{"compound": "ZnCuMg₄", "space_group": "I422, no. 97", "system": "(100)-oriented surface, 6.5 Å film", "method": "r²SCAN", "remark": "doubtful", "D(E) averaged from about 0.2 eV below to about 0.2 eV above EF [states/eV per atom]": 0.401}
{"compound": "TaPt2Ni", "space_group": "Pmmn", "method": "r2SCAN+rVV10", "D(E) averaged from about 0.2 eV below to about 0.2 eV above EF [states/eV per atom]": 0.482}
{"compound": "Zn₄Ag₃Rh", "space_group": "P4/mmm, no. 123", "system": "(110)-oriented surface, 8.6 Å film", "method": "r²SCAN", "remark": "doubtful", "D(E) averaged from about 0.2 eV below to about 0.2 eV above EF [states/eV per atom]": 0.409}
{"compound": "CuMgCa", "space_group": "P-62m, no. 189", "system": "(10-10)-oriented surface, 19.5 Å film", "method": "vdW-DF3-opt1", "remark": "doubtful", "D(E) averaged from about 0.2 eV below to about 0.2 eV above EF [states/eV per atom]": 0.590}
{"compound": "MoTi₂HfN₄", "space_group": "P-3m1, no. 164", "system": "(11-20)-oriented surface, 5.9 Å film", "method": "PBEsol", "remark": "doubtful: the cells may differ in a second way, such as a distortion that only some of them made, so their differences needn't come from the stated change", "D(E) averaged from about 0.2 eV below to about 0.2 eV above EF [states/eV per atom]": 0.469}
{"compound": "Sb₄SeTe₅", "space_group": "Imm2, no. 44", "system": "(100)-oriented surface, 4.3 Å film", "method": "WC", "remark": "doubtful", "D(E) averaged from about 0.2 eV below to about 0.2 eV above EF [states/eV per atom]": 0.361}
{"compound": "Ti2VSi2", "space_group": "P4/mbm", "method": "vdW-DF2", "D(E) averaged from about 0.2 eV below to about 0.2 eV above EF [states/eV per atom]": 0.572}
{"compound": "AuMgSr₂", "space_group": "P4/mmm, no. 123", "system": "(110)-oriented surface, 8.1 Å film", "method": "r2SCAN+SOC", "remark": "doubtful", "D(E) averaged from about 0.2 eV below to about 0.2 eV above EF [states/eV per atom]": 0.844}
{"compound": "V₂Ti₂HfN₅", "space_group": "I4/mmm, no. 139", "method": "r2SCAN+SOC", "D(E) averaged from about 0.2 eV below to about 0.2 eV above EF [states/eV per atom]": 0.546}
{"compound": "FeMnS₃", "space_group": "P2₁/m, no. 11", "system": "(010)-oriented surface, 8.1 Å film", "method": "PBEsol", "remark": "doubtful", "D(E) averaged from about 0.2 eV below to about 0.2 eV above EF [states/eV per atom]": 0.655, "spin polarization near EF [%]": -4.38, "largest atomic spin magnetic moment [Bohr magnetons]": 2.136}
{"compound": "Al₅Ni₂Co₂Ru", "space_group": "Cm, no. 8", "method": "HSE06", "D(E) averaged from about 0.2 eV below to about 0.2 eV above EF [states/eV per atom]": 0.171, "spin polarization near EF [%]": 10.79, "largest atomic spin magnetic moment [Bohr magnetons]": 1.485}
{"compound": "WTi₄", "space_group": "P2₁/m, no. 11", "method": "HISS", "D(E) averaged from about 0.2 eV below to about 0.2 eV above EF [states/eV per atom]": 0.504}